Simulation summary

We ran HSE06@PBE on the (11-20) surface of BaSrPI (space group R3m) (4.6 Å film) and found that its conduction band minimum below the vacuum level is 1.7 eV.